DFT results

| crystal | system | theory | remark | result |
|---|---|---|---|---|
| non-crystalline In–Ga–Zn oxide with [In]:[Ga]:[Zn] = 4:1:1 | O atom (bonded to 2 In and 1 Ga; to 3 In and 1 Ga without the defect; 3.87 Å from the defect) at interstitial H (charge -1; as a hydroxyl; nearest metals In at 2.4 Å, Zn at 2.6 Å, In at 2.8 Å, In at 2.8 Å and In at 3.1 Å) | r2SCAN | not checked against measurements; a learned potential made the glass; metals trap two of the electrons, and in HSE06 such forms are almost never as stable as charge +1; includes a lasting rearrangement of the glass; without the cell's charged background, about 0.2 eV higher per unit of positive charge; with the core hole its sign may differ | initial-state O 1s binding-energy shift (relative to its element's mean in the defect-free film) -0.07 eV; initial-state O 1s binding-energy shift (relative to the same atom without the defect) -0.37 eV |
| reaction Ru(MeCp)* + O* → Ru(cyclo[C(CH2)CHCHCHCH])* + OH* on Ru(0001) | - | optB88-vdW//rev-vdW-DF2 | this method puts whole depositions too far uphill | reaction energy (each species adsorbed separately) 0.83 eV |
| hydrogenated a-SiCN containing 39 atom % H (Si36N22C28H54 supercell) | reaction Si-CH3 + H2O → Si-OH + CH4 of one molecule with one Si-CH3 bond, for one representative 1.86 Å Si–C bond, attacked Si coordinated by 2 N and 2 C, leaving C by 3 H and 1 Si, at 110°, 110° and 113° to the breaking bond | PBE0-D3(BJ) on r2SCAN+rVV10 geometries | barely checked against measurements; the glass is a bond-switching model; probably about 0.2 eV too low, to judge by coupled cluster on molecules | transition-state energy (relative to the free gas and the empty glass) 1.84 eV; activation barrier (from the molecule's lowest state beside the bond) 2.31 eV |
| the aqueous oxidation of the Ge-H bond of GeF3-H by HO2⁻ | 3 further explicit waters, etchant at 1 mol/L, multistep oxidation | ωB97M-V/SMD//B3LYP-D4 | this method missed its lab check | electronic energy of the reactant complex relative to the separated reactants -18.9 kJ/mol; electronic energy of the first intermediate relative to the separated reactants (adduct) -63.5 kJ/mol; electronic energy of the second transition state relative to the separated reactants (4 H transfers) -30.2 kJ/mol; electronic energy of the second intermediate relative to the separated reactants (adduct) -128.6 kJ/mol; electronic energy of the third transition state relative to the separated reactants (Ge-O forms) -116.3 kJ/mol; electronic energy of the third intermediate relative to the separated reactants (adduct) -122.4 kJ/mol |
| reaction of MoO2Cl2 with HCOOH to form MoO2(HCOO)Cl and HCl in the gas phase | - | ωB97X-D3(BJ) | - | Mo-O distance (new bond in the first product) 2.15 Å; Mo-O Mayer bond order (new bond in the first product) 0.97; Hirshfeld charge on the Mo in the first product 0.94 e; H-Cl distance (new bond in the second product) 1.28 Å; H-Cl Mayer bond order (new bond in the second product) 0.99 |
| amorphous Ga-Zn oxide (Ga:Zn = 2:1) | O atom (bonded to 3 Ga; 1.81 Å from the defect) at interstitial H (charge +1; as a hydroxyl; nearest metals Ga at 2.4 Å, Zn at 2.5 Å, Ga at 2.7 Å, Ga at 2.8 Å and Zn at 2.8 Å) | r2SCAN | such values missed their lab check; a learned potential made the glass | quadrupole coupling C_Q of ¹⁷O 3.95 MHz; field-gradient asymmetry η 0.66 |
| Ta(CH3O)5 on Al-terminated Al3Ta(110) with a preadsorbed CH3 density of 7.5 × 10¹⁴ cm⁻² | supercell area of 1.86 nm² | rev-vdW-DF2 | this method missed its lab check on clean surfaces | adsorption energy (negative if bound) -0.58 eV |
| a 6-atom Cu cluster on bare rutile TiO2(110) | unreacted with the surface | rev-vdW-DF2 | the same calculation in r2SCAN+rVV10 missed its lab check; depends on the slab's thickness | energy of the heaped or upright form less the flat-lying form -0.18 eV |
| five-coordinate site of ScF3(100) | reaction Sc(NH3)* + 3 F* → Sc vacancy + ScF3(NH3)(g) at a top Sc atom (originally bonded to 5 F), 1.62 nm² supercell | HSE06-D3(BJ)//r2SCAN+rVV10 | not checked against measurements; the vacancy's form may be peculiar to r2SCAN+rVV10 | desorption energy of the etch product 6.13 eV |
| one Ag atom on free-standing graphene with a divacancy whose 4 rim atoms are replaced by O | - | r2SCAN+rVV10 | not checked against measurements | barrier to pass through the sheet from where it lands 1.82 eV |
| α-cristobalite SiO2(101) with 2.4 OSiMe3 and 2.4 OH per nm² | O atom (in O3; bonded to 2 O) of reacted O3 (turned into CH3O3 (with CH3 from the slab, on Si)), coverage 0.61 per nm² | HSE06 ΔSCF on r2SCAN+rVV10 geometries | not checked against measurements; one of several forms of this termination; other products may be lower; less sure, as electrons probably drifted into a level that the hole pulls down | core-level O 1s binding-energy shift (relative to O bonded to O in gaseous O3) -1.76 eV |
| F-doped silicon oxide (SiOF) with 7 at.% F (amorphous Si36F8O68 model) | reaction Si-O + HCl → Si-Cl + H-O of one molecule with one Si-O bond, for one 1.63 Å Si–O bond chosen for its low-energy transition state, attacked Si coordinated by 4 O, leaving O by 2 Si, Si–O–Si angle 132° | rev-vdW-DF2 on r2SCAN+rVV10 geometries | the same calculation in r2SCAN+rVV10 missed its lab check on reaction energies; the glass is a bond-switching model | reaction energy (from the free gas and the empty glass, negative if favourable) 0.84 eV |